InHBr₂ [I4/mcm, tetragonal] | WC | shear modulus (Hill average) 7.18 GPa | Young's modulus (Hill average) 19.16 GPa | elastic constant C11 34.66 GPa | elastic constant C12 21.36 GPa | elastic constant C13 16.22 GPa
Zr₃AlN [Cmcm, orthorhombic] | HSE | density of states within about 0.2 eV of the Fermi level 0.387 states/eV per atom
Hf₃Sn₂ [P4/mbm, tetragonal] | GGA-PBEsol | volume 21.5 Å³ per atom
MgPd6Al [P4/mmm] | HSE | density of states within about 0.2 eV of the Fermi level 0.658 states/eV per atom
C₁₂H₄I₄O₂S₄ [P-1, triclinic], +0.5% isotropic strain within the (100) plane | optPBE-vdW | energy relative to the unstrained cell -0.003 meV/atom | mean in-plane stress, positive in tension 0.073 GPa
Ca3RuO6 [C2/m] | GGA-PBEsol | volume 12.7 Å³ per atom
BaCaCu8P4 [C2/m], +1.5% biaxial strain in the (100) plane | PET-OMat-S (machine-learned potential) | energy relative to the unstrained cell 3.159 meV/atom | mean in-plane stress, positive in tension 2.006 GPa
Ti₄Mo₃ [Cm, monoclinic] | PBEsol+DMFT | largest lasting moment of a d shell in the paramagnet 0.183 μB | largest instantaneous moment of a d shell 1.756 μB | mass enhancement of the quasiparticles 1.161
Pt₂Zr₂O [P4/mmm, tetragonal] | SevenNet-0 (machine-learned potential) | shear modulus (Hill average) 107.3 GPa | Young's modulus (Hill average) 286.0 GPa | elastic constant C11 429.2 GPa | elastic constant C12 245.4 GPa | elastic constant C13 118.8 GPa | elastic constant C33 778.5 GPa
Cs₂GaH₄F [P4/mmm, tetragonal], keeping the Cs₂AlH₄F lattice | HSE06+BSE | median energy of the optical transitions 6.458 eV
LiLuH₄ [I4₁/a, tetragonal] | GGA-PBEsol | volume 9.8 Å³ per atom
ordered In₀.₅Ga₀.₅S₀.₅Se₀.₅ [R3m, rhombohedral], +0.8% isotropic strain within the (0001) plane | rVV10 | volume 26.6 Å³ per atom